| Crystal | Case | Method | Remark | Result |
|---|---|---|---|---|
| Sb on B's site beside a vacancy of N in free-standing monolayer h-BN | - | r2SCAN+rVV10 + spin-orbit coupling | the conduction band edge is a weakly bound state; such values missed their lab check | donor level (+/0) below E$_{c}$ 4.14 eV; acceptor level (0/-) below E$_{c}$ 2.00 eV |
| a single Mo adatom on one layer of pseudomorphic Ir on Cu(111) | - | transition-state theory on r2SCAN+rVV10 | not checked against measurements; the search for paths was incomplete; the added element's arrangement is assumed; the prefactor is assumed, and may be tenfold off | Γ$_{hop}$ per path in the easiest direction at 25 °C 360000 s⁻¹; Γ$_{hop}$ per path in the easiest direction at 100 °C 1.3e+07 s⁻¹; Γ$_{hop}$ per path in the easiest direction at 250 °C 8.2e+08 s⁻¹; Γ$_{hop}$ per path in the easiest direction at 400 °C 8.8e+09 s⁻¹ |
| amorphous InGaO_x (In/Ga = 1/1) | O atom (bonded to 2 In and 1 Ga; 3.60 Å from the defect) at interstitial H (charge -1; as a hydroxyl; nearest metals Ga at 2.4 Å, In at 2.6 Å, Ga at 2.9 Å, Ga at 3.0 Å and Ga at 3.1 Å) | LAK on r2SCAN geometries | such values missed their lab check; a learned potential made the glass; metals trap two of the electrons, and in HSE06 such forms are almost never as stable as charge +1; includes a lasting rearrangement of the glass | NQCC C_Q for ¹⁷O 3.88 MHz |
| gaseous MgMe(NH2) | name: amido(methyl)magnesium | r2SCAN-D4//ωB97X-D3(BJ) | not checked against measurements | vertical IP 8.32 eV; adiabatic IE 8.25 eV |